| Compound | Space group | Case | Functional | ΔEf [eV] |
|---|---|---|---|---|
| tetragonal CaAu4Al8Si | P4mm | V_Au⁰ (site 1 of 4), vs. pure elements, 28 atoms/cell | SevenNet-0 (machine-learned potential) | 1.98 |